Mg2VRh5B2 (P4/mbm), substitutional Fe impurity at the vanadium site (Fe_V), 1 out of 4
functional: HSE03
D(E) averaged from about 0.4 eV below to about 0.4 eV above EF: 0.221 states/eV per atom
spin polarization near the Fermi level: 16.84 %
M_tot per cell: 5.878 Bohr magnetons
largest atomic spin magnetic moment: 3.696 Bohr magnetons

Nb2Ga3Al3 (P-4m2), substitutional W impurity at the Nb site (W_Nb), 1 out of 8
functional: HSE
calculated occupied-unoccupied gap: 0.000 eV

Pt5SnSb (P4/mmm), Pb substituting for Sb, 1 in 4
functional: r²SCAN
a-axis lattice constant: 4.019 Å
cell parameter along the c axis: 7.676 Å
mean dopant-site bond length (CN = 8): 2.757 Å
ΔV_atom/V_atom: 0.702 %

BaMgAgGe2 (I-4m2), (100) surface, 6.8 Å film
functional: r2SCAN+SOC
D(E) averaged from about 0.2 eV below to about 0.2 eV above EF: 0.452 states/eV per atom

NaIn2BiI6 (R3), neutral missing I atom (v_I) (site 1 of 2), 30-atom supercell
functional: SCAN+rVV10
calculated maximum gap around the Fermi energy: 0.863 eV
calculated occupied-unoccupied gap: 0.863 eV

Mg2SiO4 (I-42d), neutral Si self-interstitial (Si_i), 56-atom supercell
functional: r²SCAN
calculated maximum gap around the Fermi energy: 2.737 eV
calculated occupied-unoccupied gap: 2.737 eV
experimental value: undoped Mg2SiO4 (forsterite, Pnma): band gap = 8.7 eV (300 K, normal-incidence specular reflectance)

Na2TcI6 (R-3), sheet, 3 layers
functional: vdW-DF3-opt1
work function φ: 5.89 eV

Ti5Ta (P-62m), substitutional vanadium impurity at the Ta site, 1 out of 6
functional: GGA-PBEsol
energy of substitution: 0.14 eV

MgZrCo2 (110) surface (Fm-3m), film 8.6 angstroms in thickness
functional: HSE
work function φ: 3.96 eV

Pt7Ga2Sn (I4/mmm)
functional: mBEEF
D(E) averaged from about 0.2 eV below to about 0.2 eV above EF: 0.338 states/eV per atom

Ta4AlSi (I422), substitutional W impurity at the Ta site (W_Ta), 1 out of 16
functional: r2SCAN+SOC
remark: doubtful: it includes the strain energy of another functional's geometry
energy of substitution: 0.66 eV

MnIr3 (I4/mmm), neutral Ir on the Mn site (Ir_Mn), 32-atom supercell
functional: GGA-PBEsol
D(E) averaged from about 0.4 eV below to about 0.4 eV above EF: 0.913 states/eV per atom
spin polarization near the Fermi level: 2.76 %
M_tot per cell: 1.475 Bohr magnetons
largest atomic spin magnetic moment: 2.519 Bohr magnetons

Cr2Si2O7 (C2/m), neutral missing Si atom (v_Si), 33-atom supercell
functional: r²SCAN
remark: not the ground state
M_tot per cell: 14 Bohr magnetons
largest atomic spin magnetic moment: 2.478 Bohr magnetons

Ti2NbCN2 (110) surface (I4mm), film 10.7 angstroms in thickness
functional: WC
D(E) averaged from about 0.2 eV below to about 0.2 eV above EF: 0.371 states/eV per atom

YIr4Ge6 (I-42m)
functional: PET-OMat-S (machine-learned potential)
remark: without LO-TO splitting
highest-frequency Γ mode without LO–TO splitting: 280 cm-1

Ga3NPAs (P3m1), substitutional Si impurity at the As site (Si_As) (site 1 of 2), 1 out of 8
functional: r²SCAN
remark: doubtful: the moment doesn't fit the electron count, so bands are partly filled on this k-mesh
M_tot per cell: 0.776 Bohr magnetons
largest atomic spin magnetic moment: 0.120 Bohr magnetons

YScSi3Ge3 (C2/m)
functional: r2SCAN+SOC
D(E) averaged from about 0.4 eV below to about 0.4 eV above EF: 0.334 states/eV per atom

ZnNi2Se4 (I41/amd), substitutional Ga impurity at the Zn site (Ga_Zn), 1 out of 4
functional: r²SCAN
a-axis lattice constant: 7.228 Å
cell parameter along the c axis: 10.24 Å
mean dopant-site bond length (CN = 4): 2.446 Å
ΔV_atom/V_atom: 0.540 %

Si4C (11-20) surface (R-3m), film 7.0 angstroms in thickness
functional: PET-OMAD-S (machine-learned potential)
surface energy: 1.06 J/m^2

Au4Ag4Sn (I4/mmm), neutral Ag vacancy, 27-atom cell
functional: HSE
D(E) averaged from about 0.4 eV below to about 0.4 eV above EF: 0.239 states/eV per atom

Zr2Sn3S3Se7 (Cm), neutral S vacancy (next to 1 Sn and 2 Zr), 30-atom cell, from the pure elements
functional: r2SCAN+D3(BJ)
E_form: 2.55 eV

cubic Mg2Ge, substitutional Be impurity at the Mg site (Be_Mg), 1 out of 32
functional: GGA-PBEsol
energy of substitution: 1.49 eV

VNi8 (I4/mmm)
functional: GGA-PBEsol
D(E) averaged from about 0.2 eV below to about 0.2 eV above EF: 1.241 states/eV per atom
spin polarization near the Fermi level: -29.80 %
Hill shear modulus: 104.4 GPa
Hill Young's modulus EH: 273.1 GPa
C11: 404.5 GPa
C12: 106.0 GPa

Co2PtNi3 (Amm2), (010) surface, 5.1 Å film
functional: optPBE-vdW
total magnetic moment per atom: 1.04 μ_B/atom